Calculated properties

## KLiO in P4/nmm
B3PW91 results
calculated band gap Eg: 5.24 eV